Compound & Space group & Case & Method & Result \\
\hline
BaAg2MnV2O8 & P-3 & (10-10) surface, ending in AgO (out of AgVO2) over VO (out of AgVO2) and O & r2SCAN+U & Mn magnetic moment (topmost sites, within atomic spheres) 4.09 Bohr magnetons \\
(10$\bar{1}$1)-oriented Fe$_2$BP$_3$O$_{12}$ surface & P6$_3$/m & top layer O (out of FePO$_2$), then O, FePO (out of FePO$_2$) and O & r2SCAN+U & Fe magnetic moment (topmost sites, within atomic spheres) 3.81 Bohr magnetons \\
strontium bismuth iridium oxide (Sr$_2$BiIrO$_6$) & P2$_1$/c & (111) facet, top layer O, then O & r2SCAN & Ir magnetic moment (topmost sites, within atomic spheres) 0.82 Bohr magnetons \\
silver copper nickel fluoride (AgCuNi$_2$F$_8$) & Cmmm & (010) facet, top layer F, then F and AgCuNi$_2$F$_4$ & r2SCAN & Ag magnetic moment (topmost sites, within atomic spheres) 0.25 Bohr magnetons; Cu magnetic moment (topmost sites, within atomic spheres) 0.74 Bohr magnetons; Ni magnetic moment (topmost sites, within atomic spheres) 1.71 Bohr magnetons \\